First-principles data

At the r2SCAN level, Co4P4SeS3 in R3 (+2.4% biaxial strain in the (10-10) plane) shows a cell volume per atom of 14.0 Å^3/atom.
According to r2SCAN, CuNa<sub>2</sub>SbS<sub>4</sub> in I-42m has a cell volume per atom of 24.3 Å^3/atom.
At the r2SCAN+SOC level, Ge<sub>2</sub>Sn<sub>5</sub>C in Amm2 shows a cell volume per atom of 27.3 Å^3/atom.
At the r2SCAN level, Ga<sub>2</sub>SSe<sub>2</sub> in I4<sub>1</sub>md shows a cell volume per atom of 27.7 Å^3/atom.
According to vdW-DF, ZnNiPtTi in I-4m2 has a cell volume per atom of 14.5 Å^3/atom.
According to r2SCAN, FeRuZrSc in F-43m (-1.5% (001) biaxial strain) has a cell volume per atom of 15.7 Å^3/atom.
At the SevenNet-l3i5 (machine-learned potential) level, TaWC<sub>2</sub> in P-3m1 shows a cell volume per atom of 10.9 Å^3/atom.
According to PBEsol, Pt2AgAu5 in I4/mmm (-1% uniaxial strain along [110]) has a cell volume per atom of 16.4 Å^3/atom.